r2SCAN predicts that the Co_Au defect in Au [Fm-3m] has a Bader charge of Co of 0.66 e, a magnetic moment of Co of 2.06 μB and a shortest Co-Au distance of 2.86 Å.
binary-encounter-Bethe (BEB) theory on G0W0 levels//ωB97X-D3(BJ) predicts that gaseous SbCl3(NMe3) (name: trichloro(trimethylamine)antimony) (remark: not checked against measurements) has an electron energy at the peak of the ionization cross section of 68 eV.
PBEsol predicts that randomly placed Ga atoms on Al sites in NiAl [Pm-3m] (6.1 per 100 lattice sites, or 12% of the Al sites) has a density of 6.43 g/cm³ and a volume change from the perfect crystal with as many sites (uncertain by 0.5 points or more) of 0.6 %.
RPBE on r2SCAN+rVV10 geometries gives a shorted capacitor of polar (Pca21) Hf0.5Zr0.5O2 (001) between Ti-ended TiN(111) electrodes (8 cation planes thick, ordered alloy, rock-salt TiN strained to fit the film, abrupt single-domain model, polarization counted from cubic fluorite, polarized from bottom to top, with one added O atom between cation planes 7 and 8 from the bottom, one per 79 Å², neutral cell) (remark: not checked against measurements; the added atom left the layer that it was put in; the film became distorted at an interface) a formation energy of the added O (relative to O2 at 0 K, uncorrected) of -3.90 eV.
r2SCAN on HSE06 geometries gives W on Si's site in 3C-SiC [F-43m] (3C polytype, charge 0, spin 1, about Td symmetry, nucleus: Si with 4 C at 1.87 to 1.89 Å, 3.12 Å from the atom with the most spin, mean of 12 alike) (remark: the isotropic part lacks core polarization) an isotropic ²⁹Si hyperfine coupling a of -31.5 MHz and an axial ²⁹Si hyperfine coupling b (A∥ = a + 2b) of -1.57 MHz.
PBEsol + spin-orbit coupling + Landauer transport gives Ta at the Σ9 (114)[1-10] symmetric tilt grain boundary in fcc Ir (substituting for Ir, 3.19 solute atoms per nm²) (remark: the same calculation in r2SCAN missed its lab check on pure metals' clean boundaries; a lower structure may exist; may not be converged) a specific resistance added to the clean boundary's of 0.162 fΩ m², a specific resistance of 0.746 fΩ m², a mean electron reflection probability of 59.2 % and a Landauer conductance per area of 0.7938 ×10¹⁵ S/m².
HSE06 on r2SCAN geometries gives a Zn atom (bonded to 5 O; 3.74 Å from the defect) at interstitial H (charge -1; as a hydroxyl; nearest metals Ga at 2.5 Å, Zn at 2.5 Å, Zn at 2.6 Å, Ga at 2.7 Å and In at 2.9 Å) in amorphous multicomponent oxide with In, Ga and Zn cations in a mole ratio of 1:3:2 (remark: such values missed their lab check; a learned potential made the glass; metals trap two of the electrons, and in HSE06 such forms are almost never as stable as charge +1; includes a lasting rearrangement of the glass) a quadrupole coupling C_Q of ⁶⁷Zn of -24.4 MHz.
r2SCAN ΔSCF on r2SCAN+rVV10 geometries gives an O atom (in C4H13N2O3Si; bonded to O and C) of the adsorbed product of the step O-SiH(NMe2)2* + O3 → O-SiH(NMe2)(NMeCH2-OOOH)* (earlier: SiH(NMe2)3 binds at O-H and loses NMe2 as HNMe2) on α-cristobalite SiO2(101) surface with 4.9 single silanol groups per nm² (coverage 0.61 per nm²) (remark: its lab check passed, but had no case like this; the product may have lower forms; less sure, as electrons probably drifted into a level that the hole pulls down) a core-level O 1s binding energy (from the vacuum level of the adsorbate-free surface, calibrated to one measured line) of 538.90 eV, a core-level O 1s binding-energy shift (relative to the substrate's own line) of 0.93 eV and a final-state (screening) part of the O 1s shift (relative to the substrate's own line) of -0.58 eV.
DD-PBE0 + transition-state theory with r2SCAN prefactors gives H interstitial in an amorphous In-Ga mixed oxide (In:Ga = 1:2 by moles of metal) (180-atom sample no. 8) (remark: a learned potential made the glass; the activation energy is too high, to judge by measurements) a log10 of the defect's diffusivity in cm²/s (charge +1, at 100 °C) of -22.4, a log10 of the defect's diffusivity in cm²/s (charge +1, at 200 °C) of -17.8, a log10 of the defect's diffusivity in cm²/s (charge +1, at 300 °C) of -14.9 and a log10 of the defect's diffusivity in cm²/s (charge +1, at 400 °C) of -12.8.
r2SCAN+rVV10 gives the Al_i defect in ordered Mg0.75Cd0.25Te [P-43m] (an ordered alloy) a distance from the Al atom to its nearest neighbour, Mg (charge +1) of 2.98 Å, a distance from the Al atom to its nearest neighbour, Cd (charge 0) of 2.63 Å and a distance from the Al atom to its nearest neighbour, Cd (charge -1) of 2.52 Å.
rev-vdW-DF2 gives the reaction Mo(N(CH3)2)4* → Mo(N(CH3)2)3* + N(CH3)2* on Si-terminated tetragonal MoSi2(112) precovered with 19.4 Mo per nm² (1.65 nm² cell) a Mo-N distance in the transition state (breaking bond) of 2.74 Å, a magnitude of the transition state's imaginary frequency (rigid slab) of 72 cm-1, a net Bader charge on the adsorbate in the transition state of -0.93 e and a zero-point correction to the forward barrier of 0.01 eV.
r2SCAN+rVV10 predicts that a free-standing (101) film of 5 cation layers cut from non-polar orthorhombic (Pbcn) ZrO2 (indexed on a 5.0 × 5.6 × 5.2 Å cell, bare) (remark: not checked against measurements; the Pbcn crystal isn't quite a minimum; it may have no barrier to the lower form; only metastable) has a spacing between cation layers 1 and 2 (counted from the face with the higher vacuum level) of 1.556 Å, a spacing between cation layers 2 and 3 (counted from the face with the higher vacuum level) of 1.901 Å and a spacing between cation layers 3 and 4 (counted from the face with the higher vacuum level) of 2.028 Å.
r2SCAN predicts that Ru [Fm-3m] (in uniaxial strain normal to (110), lateral lattice held) (remark: run without spin, though a magnetic state lies lower at the highest stress; past the first instability in r2SCAN) has a true tensile stress (at 24% tensile strain) of 53.4 GPa and a true tensile stress (at 27% tensile strain) of 52.0 GPa.
harmonic transition-state theory on optB88-vdW//rev-vdW-DF2 predicts that the reaction SiH3SiH2* → SiH3* + SiH2* on the Ru/Si termination of CsCl-type RuSi(110) precovered by Si at 8.2 per nm² (0.97 nm² cell) (remark: the same calculation in rev-vdW-DF2 missed its lab check on clean surfaces' barriers; a pose with a barely broken bond is lower; an adsorbed state may be short-lived) has a log10 of the backward rate constant in s⁻¹ (300 °C, per site at unit coverages) of 0.7.
HSE06-D3(BJ)//r2SCAN+rVV10 gives the etch reaction MgF2(s) + 2 N2H4(g) → MgF2(N2H4)2(g) of bulk crystalline MgF2 [P42/mnm] (remark: only r2SCAN+rVV10 has a lab check's verdict) an overall reaction energy per atom removed of 1.67 eV.
RPBE on r2SCAN geometries gives the Ca_Si defect in RhSi [Pnma] (rich limits set by the pure elements or spontaneous vacancies, ignoring other compounds) (remark: not checked against measurements) a solution energy (Rh-rich, Ca from bulk Ca) of 1.09 eV and a solution energy (Si-rich, Ca from bulk Ca) of 2.67 eV.
r2SCAN+rVV10 predicts that the non-polar Pbcn phase of HfO2 with 6.25% of the cations replaced by Ba and 6.25% by W (stress-free, one quasi-random Hf28Ba2W2O64 cell) has an effective coordination number of O of 2.7 and a mean bond length of O of 2.067 Å.
LAK on r2SCAN geometries gives a Ga atom (bonded to 4 O; 3.71 Å from the defect) at an O vacancy (charge 0; the missing O was bonded to 2 In and 1 Ga; nearest metals Ga at 1.5 Å, In at 2.4 Å, In at 2.5 Å, Zn at 2.9 Å and Ga at 2.9 Å) in amorphous multicomponent oxide with In, Ga and Zn cations in a mole ratio of 2:3:1 (remark: such values missed their lab check; a learned potential made the glass) a quadrupole coupling C_Q of ⁷¹Ga of 20.1 MHz.
transition-state theory on r2SCAN+rVV10 gives a single Ge atom adsorbed on Si(111) with a monolayer of F (one atop each top-layer Si atom) (remark: this method missed its lab check on barriers; a lower site may have been missed; the adatom is metastable, as it's lower once it enters or rearranges the surface; an idealized termination) a rate per path of hopping in the easiest direction (25 °C) of 1.8e+09 s⁻¹, a rate per path of hopping in the easiest direction (100 °C) of 7e+09 s⁻¹, a rate per path of hopping in the easiest direction (250 °C) of 3.4e+10 s⁻¹ and a rate per path of hopping in the easiest direction (400 °C) of 8e+10 s⁻¹.
HISS gives V_O–F complex near the a-ZrO2/a-Al2O3 interface (0.1 Å into the amorphous Al2O3 from interface 1) (remark: one site in one model; the glass itself may hold the carrier; the same calculation in HSE06 missed its lab check) a transition level above valence band of amorphous ZrO2 (+1/0) of 5.25 eV.
a mean-field microkinetic model on optB88-vdW//rev-vdW-DF2 (worse than guessing on published processes) gives NiSi on Ni/Si-terminated NiSi(111) (thermal ALD, pulse order: Ni(Me-amd)2, SiH2Cl2) (doses: 10 Pa for 2 s then 100 Pa for 10 s, with 5 s purges, Me-amd: N,N'-dimethylacetamidinate) (remark: this model missed its lab check; growth from the precursor alone may be false; the precursor already loosens a ligand as it lands; the model has no sink for the precursor's carbon, so any that stays limits growth; unlimited, CVD-like growth from an endless supply of gas, off the film's composition, with solid C favoured; the precursor alone deposits more if its residues can form a compound) a net Ni growth per cycle (400 °C) of 810 atoms/nm².
harmonic transition-state theory on r2SCAN+rVV10//rev-vdW-DF2 predicts that the reaction Mo(acac)* + H* → Mo* + Hacac* on Mo(111) (Hacac: acetylacetone (enol), acac: acetylacetonate) (remark: the same calculation in rev-vdW-DF2 missed its lab check on barriers; the saddle is only one stage's, and another may be higher; DFT didn't follow the whole path) has a log10 of the forward rate constant in s⁻¹ (200 °C, per site at unit coverages) of -11.4, a log10 of the forward rate constant in s⁻¹ (300 °C, per site at unit coverages) of -7.0, a log10 of the forward rate constant in s⁻¹ (400 °C, per site at unit coverages) of -3.9 and a log10 of the backward rate constant in s⁻¹ (300 °C, per site at unit coverages) of 3.8.
HSE06 gives the Na_Mg-Na_Mg associate in rock-salt MgO (in its lowest form at each charge) (remark: the supercell may bias an open shell's anisotropy; not checked against measurements) a slope of the formation energy with tensile biaxial strain in the (001) plane (charge 0, minimum over orientations) of -177 meV/%, a slope of the formation energy with tensile biaxial strain in the (001) plane (charge 0, maximum over orientations) of -144 meV/%, a slope of the formation energy with tensile strain under uniaxial stress along [110] (charge 0, minimum over orientations) of -120 meV/% and a slope of the formation energy with tensile strain under uniaxial stress along [110] (charge 0, maximum over orientations) of -17 meV/%.
HSE06 predicts that interstitial C near the interface of SiO2 on 4H-SiC(1-100) (1.0 Å into the amorphous SiO2 from interface 2, bonded to 1 C + 3 Si at charge +2, bonded to 1 C + 2 Si at charge -2) (remark: one site in one model; one charge is only metastable; includes a wider rearrangement of the stack; the defect moves or rebonds away from this site; not converged with the cell's size; this method missed its lab check) has a transition level above valence band of 4H-SiC (0/-1) of 3.97 eV, a transition level below conduction band of 4H-SiC (0/-1) of -0.83 eV, a transition level above valence band of amorphous SiO2 (0/-1) of 6.44 eV and a transition level below conduction band of amorphous SiO2 (0/-1) of 1.03 eV.